crystal, space group, system, method, remark, result
bcc chromium, -, rhodium dissolved at low concentration, r²SCAN, it replaces Cr, enthalpy of dissolution of the solute from its elemental form 0.19 eV; enthalpy of solution at saturation 0.49 eV; change in volume on solute incorporation 3.7 Å³ per solute atom; magnetic moment of the solute atom 0.3 Bohr magnetons
BaRu2Ge2, Fddd, iridium dissolved at low concentration, r²SCAN, it replaces Ru; with a chemical potential of -0.4 eV for the replaced atom, enthalpy of dissolution of the solute from its elemental form -0.98 eV
MAX-phase V2GaC, -, cobalt dissolved at low concentration, r²SCAN, it replaces Ga; with a chemical potential of -0.66 eV for the replaced atom, enthalpy of dissolution of the solute from its elemental form 0.36 eV
SnGe7, P-43m, arsenic dissolved at low concentration, r²SCAN, it replaces Sn; with a chemical potential of 0.0 eV for the replaced atom, enthalpy of dissolution of the solute from its elemental form 0.26 eV
Mn3B4, Immm, dilute O-on-B substitution (O_B), r²SCAN, with a chemical potential of -0.08 eV for the replaced atom, enthalpy of dissolution of the solute from its elemental form 0.76 eV
orthorhombic platinum silicide, -, molybdenum dissolved at low concentration, r²SCAN, it replaces Pt; with a chemical potential of -1.38 eV for the replaced atom, enthalpy of dissolution of the solute from its elemental form -0.60 eV
calcium ruthenium trioxide (CaRuO3), Pnma, aluminum dissolved at low concentration, r²SCAN, it replaces Ru; with a chemical potential of -1.4 eV for the replaced atom, enthalpy of dissolution of the solute from its elemental form -6.76 eV
Mn5Si3-type pentaniobium trisilicide, -, nickel dissolved at low concentration, r²SCAN, it replaces Si; with a chemical potential of -1.37 eV for the replaced atom, enthalpy of dissolution of the solute from its elemental form 0.13 eV